Calculated properties

rhodium germanide (Rh5Ge3) in Pbam, (100) slab, 8.1 Å thin film | HSE06 | electronic density of states near the Fermi level (within about 0.2 eV) 0.505 states/eV per atom
indium gallium aluminum phosphide (InGa2Al2P5) in I-4m2, (100) slab, 7.8 Å thin film | r2SCAN+D3(BJ) | ionisation energy 5.57 eV
K2PbGe2Se4 in C2/m | LDA (remark: doubtful: it includes the strain energy of another functional's geometry) | formation energy from the elements -0.63 eV per atom
CaSiO3 in Cmcm | B3LYP | B0 200 GPa [measured: CaSiO3 (perovskite, Pm-3m): bulk modulus = 232 GPa (298 K, isothermal)]
La8Ge3Se5 in R-3m, neutral Se vacancy (site 3 of 3), 32-atom cell | r2SCAN | electronic density of states near the Fermi level (within about 0.4 eV) 0.395 states/eV per atom
zirconium palladium silicide (ZrPdSi) in Pnma, zirconium-site tantalum, on 1 of 8 sublattice sites | PBEsol | ΔE_sub 1.24 eV
lithium thallium zinc selenide (LiTlZnSe2) in C2/m, neutral zinc on the thallium site, 30 atoms per supercell, pure elements as reference | LDA (remark: doubtful: it includes the strain energy of another functional's geometry) | formation energy E_f 1.39 eV
strontium tungsten oxide (Sr2WO4) in Fmmm | PBEsol | volume 14.0 Å³ per atom
platinum nickel silicide (PtNi3Si5) in P3m1, nickel-site cobalt (next to 1 Pt and 7 Si), on 1 of 12 sublattice sites | r2SCAN | ΔE_sub 0.02 eV
Mg-Co-Ga compound MgCo4Ga3 in R-3m, (11-20) slab, 8.1 Å thin film | PBEsol | electron work function 4.65 eV
cadmium mercury zinc sulfide (Cd2Hg2ZnS5) in Cm, neutral cadmium-site vacancy (site 1 of 2), 50 atoms per supercell, pure elements as reference | optB88-vdW (remark: doubtful: it includes the strain energy of another functional's geometry) | formation energy E_f 3.19 eV
ZrNi2Al5 in I4/mmm | optB86b-vdW | electronic density of states near the Fermi level (within about 0.4 eV) 0.314 states/eV per atom
calcium tungsten oxide (CaWO4) in I4_1/amd, tungsten-site vanadium, on 1 of 6 sublattice sites | CAM-B3LYP | theoretical maximum bandgap in the neighbourhood of the Fermi energy 4.534 eV | theoretical energy separation between the highest filled and lowest empty states 3.949 eV | total spin magnetic moment of the cell 1 μB | largest local spin magnetic moment μ_spin 0.279 μB
AsSeCl in P3m1 | rSCAN | me* 0.30 m_e
Nb2SC MAX phase in P63/mmc, Se substituting for S, 1 in 8 | r2SCAN | cell length a 3.331 angstrom | c-axis length 11.59 angstrom | average bond length at the dopant site (6 nearest neighbors) 2.692 angstrom | volume change per atom 0.891 %
NbMoSeTe3 in P3m1, neutral fluorine interstitial, 24-atom simulation cell | r2SCAN | electronic density of states near the Fermi level (within about 0.4 eV) 0.347 states/eV per atom | spin polarization near the Fermi level -24.49 % | total spin magnetic moment of the cell 2.32 μB | largest local spin magnetic moment μ_spin 0.344 μB
Cd4AsSe2I in I-42m, (100) slab, 15.6 Å thin film | HSE06 | EA 3.75 eV
lanthanum rhodium germanide (La2Rh3Ge) in P6_3/mmc, (10-10) slab, 4.9 Å thin film | HISS | electronic density of states near the Fermi level (within about 0.2 eV) 0.743 states/eV per atom
Hf-Ti-Cu compound HfTi3Cu2 in P4mm | MACE-MPA-0 (machine-learned potential) | elastic stiffness coefficient c44 83.30 GPa | ν (Hill average) 0.317 | polycrystalline longitudinal sound velocity 5.046 km s⁻¹ | aggregate shear-wave velocity VS 2.613 km s⁻¹ | θD^el 344.3 K
Y6NiSiGe in P-6 | PBEsol | electronic density of states near the Fermi level (within about 0.4 eV) 1.247 states/eV per atom | VRH shear modulus G 28.01 GPa | E_VRH 73.75 GPa | ω_max(Γ) of the simulation cell 236.7 cm⁻¹ | excess enthalpy over a mechanical mixture of P-62m Y6NiSi2 and P-62m Y6NiGe2 -0.354 meV per atom | ν (Hill average) 0.317
silver tin antimonide (Ag12Sn3Sb) in Fmm2 | PET-OMat-S (machine-learned potential) | volume 19.6 Å³ per atom
La2Pt3Sn in P63/mmc, Sb substituting for Sn, 1 in 6 | WC (remark: doubtful: it includes the strain energy of another functional's geometry) | ΔE_sub -0.48 eV
Ca4BiTe2I in I4/mmm | PBEsol | volume 32.1 Å³ per atom
Hg2Zn5Se7 in Imm2 | r2SCAN | theoretical maximum bandgap in the neighbourhood of the Fermi energy 0.885 eV | theoretical energy separation between the highest filled and lowest empty states 0.885 eV